Simulation summary

compound & space group & functional & remark & formation energy [eV atom⁻¹] \\
\hline
Ag3BiS4 & I-42m & TM & - & 0.03 \\
Nb₄CN & C2/m & HSE06 hybrid DFT & doubtful: it includes the strain energy of another functional's geometry & -0.81 \\
GdOH & P4/nmm & r2SCAN meta-GGA & - & -2.40 \\
Cu2AgC3N3S3 & Cm & r2SCAN meta-GGA & - & 0.13 \\
AgCuGa & Cc & HSE06 hybrid DFT & doubtful: it includes the strain energy of another functional's geometry & -0.02 \\
Sn₃Se₄Te₂ & P3̄m1 & r²SCAN+rVV10 & - & -0.31 \\
BaZn₂Al₃ & P6/mmm & BLYP & - & -0.27 \\
CsZn₄P₃ & P4/mmm & WC & - & -0.32 \\
Mo4S3Se2Te3 & P3m1 & rev-vdW-DF2 & - & -0.60 \\
CaAu2Se2 & P-3m1 & r²SCAN+SOC & - & -0.73 \\
Li₄SrP₂ & R3̄m & HSE06 hybrid DFT & - & -0.92 \\
ScTaTi2P2 & I4mm & DFT (PBEsol) & - & -1.09 \\